Calculated properties

Crystal, Space group, System, Theory, Remark, Result
CsYIn2I4Br2, P1, under uniaxial strain of -1% in the [001] direction, PBEsol, -, lattice constant a 8.216 Å; lattice constant b 8.283 Å; lattice constant c 8.567 Å; density 4.207 g/cm³; mean distance to the nearest neighbour 3.034 Å; shortest distance from In to its first shell of neighbours 3.215 Å
B19 TiNi, Pmma, -, SevenNet-l3i5 (machine-learned potential), doubtful: it relaxed to a cell whose proportions differ from the given one's by over 8%; without LO-TO splitting, highest zone-center phonon 259 cm-1
Cu5InP, P4/mmm, -, HSE12+SOC, -, density of states within about 0.2 eV of the Fermi level 0.206 states/eV per atom
InSbSeTe2, C2/m, +3% uniaxial strain along [010], MACE-MPA-0+D3(BJ) (machine-learned potential), without LO-TO splitting, highest zone-center phonon 165 cm-1
BaCaPtGa, R3m, -, PBEsol, -, "elastic constant C33 17.55 GPa; elastic constant C44 5.69 GPa; Drude plasma energy (mean over directions) 3.302 eV; Drude plasma energy (in the basal plane) 3.578 eV; Drude plasma energy (along c) 2.667 eV; resistivity times mean free path, ρλ (mean over directions) 18.73 10⁻¹⁶ Ω m²"
Ga6NP5, Pmm2, -, PET-OMat-S (machine-learned potential), -, bulk modulus 81 GPa
potassium hexafluoroaurate(V) (KAuF6), R-3, -, vdW-DF-C09, -, lowest optical phonon at the zone centre (negative if imaginary) 102.8 cm⁻¹
Ti2IrRh3Sn2, C222, -, PET-MAD-S 1.6 (machine-learned potential), -, bulk modulus 182 GPa
CdSnS2, Pmc21, lattice parameters set to PbSnS2 values, rVV10, -, mean distance to the nearest neighbour 2.619 Å; mean distance from the Cd site to its 3 nearest neighbours 2.595 Å
Ba2CaTe3, P-3m1, -, PBEsol on HSE06 bands+SOC, -, electron mobility at 300 K (mean over directions) 57.46 cm²/(V s); electron mobility at 300 K (in the basal plane) 57.17 cm²/(V s); electron mobility at 300 K (along c) 58.03 cm²/(V s); hole mobility at 300 K (mean over directions) 44.68 cm²/(V s); hole mobility at 300 K (in the basal plane) 41.05 cm²/(V s); hole mobility at 300 K (along c) 51.92 cm²/(V s)
SrLi2SiTe4, I222, -, PET-OMat-S (machine-learned potential), -, volume 31 Å³/atom
Ba4PI4Br, C2/m, (100)-plane biaxial strain: -0.8%, HSE06, -, calculated smallest direct gap 2.361 eV
TaTi2W3, P4/mmm, -, PBEsol, without LO-TO splitting, highest zone-center phonon 263 cm-1
Zn2CdHgS3Se, Amm2, "+2.25% biaxial strain in the (100) plane, other dimensions held", Stillinger-Weber (force field), -, lowest optical phonon at the zone centre (negative if imaginary) 64.70 cm⁻¹
InGa3AlAs5, R3m, -, SevenNet-l3i5 (machine-learned potential), -, elastic constant C44 25.05 GPa; Poisson's ratio (Hill average) 0.289; Vickers hardness (empirical estimate) 4.224 GPa; longitudinal speed of sound in a polycrystal 4.420 km/s; transverse speed of sound in a polycrystal 2.406 km/s; elastic Debye temperature 273.5 K
In3GaSbAs3, Amm2, (100)-plane biaxial strain: +3.6%, SevenNet-0 (machine-learned potential), -, lowest optical phonon at the zone centre (negative if imaginary) 45.14 cm⁻¹